Computed values

We ran PBEsol on Te(Br) in a sheet of Br3Rh (substitution level 1/24) (remark: doubtful) and found that its ionization potential (IP) is 5.84 eV.
When In(Cd) (next to 3 S and 1 Te) in Cd2S3Te3Zn4 [P3m1, trigonal] (substitution level 1/8) is calculated with PBEsol+U (remark: doubtful: the moment doesn't fit the electron count, so bands are partly filled on this k-mesh), the total spin magnetic moment of the cell is 0.548 μ_B and the maximum spin magnetic moment on a single atom is 0.100 μ_B.
We ran HSE06 on a (110)-oriented Ca4Se5Y surface [I4/m, tetragonal] (13.0 Å thick film) (remark: doubtful) and found that its WF is 1.90 eV.
When GaSe (phase not stated) is measured, the electron affinity is 3.35 eV. We ran PBEsol+D3(BJ) on a nanosheet of gamma′-GaSe (number of layers: 2) and found that its E_vac − E_CBM is 4.04 eV.
When O(C) in CSi3 [P-6m2, hexagonal] (substitution level 1/8) is calculated with SevenNet-l3i5 (machine-learned potential), the ΔE_sub is -1.29 eV.
In experiments on HfN (Fm-3m), a = 4.5 Å (NaCl type). We ran PBEsol on rock-salt HfN and found that its unit cell dimension a is 4.502 Å.
When Al5GaIn2S4Se4 [Cm, monoclinic] is calculated with r²SCAN+D3(BJ), the formation energy per atom is -0.84 eV/atom.
We ran PBEsol+D3 on Bi(S) (site 1 of 2) in CdCu2S3SiTe [Cm, monoclinic] (substitution level 1/12) (remark: doubtful) and found that its total spin magnetic moment of the cell is 0.015 μ_B and its maximum spin magnetic moment on a single atom is 0.002 μ_B.
When SrPtWO6 [P312] is calculated with HSE06, the formation energy per atom is -1.86 eV/atom.
When Co5CuGa4 [P4/mmm, tetragonal] is calculated with PBEsol, the V/N is 11.3 Å³/atom.
When a neutral Ga vacancy (site 4 of 7) in Ga7PAs6 [Cm] (42-atom cell, from the pure elements) is calculated with BLYP (remark: doubtful: it includes the strain energy of another functional's geometry), the E_f is 2.27 eV.
When a (110)-oriented AuFeSb4 surface [P2/m, monoclinic] (6.3 Å thick film) is calculated with r2SCAN, the density of states N(E) averaged over approximately EF ± 0.2 eV is 0.417 states/eV per atom.
We ran PET-OMAD-S+D3(BJ) (machine-learned potential) on Cu(Ta) in B-O5Ta2 [C2/c, monoclinic] (substitution level 1/12) and found that its ΔE_sub is 12.29 eV.
When Ga(Zn) in Mn2Te4Zn [I41/amd, tetragonal] (substitution level 1/4) is calculated with r2SCAN, the ΔE_sub is 0.08 eV.
When Li2Na2O4Pt [Cm, monoclinic] is calculated with r²SCAN+rVV10 (remark: doubtful: the cell and its end members may not have kept one structure), the E_mix (ref. Li4PtO4 and Na4PtO4, both I4/m) is 49.14 meV/atom.
When O substituting for N (site 2 of 6) in TaW4MoN6 [P3m1] (1 in 24) is calculated with HSE06 (remark: doubtful: the cell isn't fully relaxed), the density of states N(E) averaged over approximately EF ± 0.4 eV is 0.491 states/eV per atom.